Cu2Pd5Ti (space group I4/mmm, tetragonal) / EAM (force field) / elastic constant C44 67.68 GPa / Poisson's ratio (Hill average) 0.386 / longitudinal speed of sound in a polycrystal 4.405 km/s / transverse speed of sound in a polycrystal 1.899 km/s / elastic Debye temperature 261.3 K
ordered Mg0.5Cd0.5O (space group Pmmn, orthorhombic) / r²SCAN+D3(BJ) / energy of formation -2.09 eV per atom